r²SCAN+U gives Cu1 La1 Mo2 Ni2 O12 Sr2 [P2₁, No. 4] a total magnetic moment per atom of 0.00 μB/atom. DFT-r2SCAN gives I5 In1 Sn2 [Cmcm, No. 63] a total magnetic moment per atom of 0.00 μB/atom. r²SCAN+rVV10 gives Ba2 La1 S2 Sb3 Th2 [I4/mmm, No. 139] a total magnetic moment per atom of 0.00 μB/atom. DFT-r2SCAN predicts that uranium dinitride [P4₂/mnm, No. 136] has a total magnetic moment per atom of 0.00 μB/atom. r²SCAN+rVV10 gives 2H-GeSi a total magnetic moment per atom of 0.00 μB/atom. DFT-r2SCAN predicts that ScBO3 [Cmcm] has a total magnetic moment per atom of 0.00 μB/atom. DFT-PBEsol predicts that La4Ge4O5N6 [P213] has a total magnetic moment per atom of 0.00 μB/atom. DFT-r2SCAN predicts that MgHf2N2 [R-3m] has a total magnetic moment per atom of 0.00 μB/atom. DFT-HSE06 predicts that BeRh2O4 [Fd-3m] has a total magnetic moment per atom of 0.00 μB/atom. DFT-PBEsol predicts that H1 Mg3 Rh4 Tl2 [I4/mmm, No. 139] has a total magnetic moment per atom of 0.00 μB/atom. DFT-HSE06 predicts that Ra2MgH2S2 [P-4m2] has a total magnetic moment per atom of 0.00 μB/atom. DFT-r2SCAN gives Ca1 Cu4 In2 Zn5 [P4/mbm, No. 127] a total magnetic moment per atom of 0.00 μB/atom.